* Sc₅Mn₄Si₆ (Immm): PBE cell volume per atom 16.1 Å^3/atom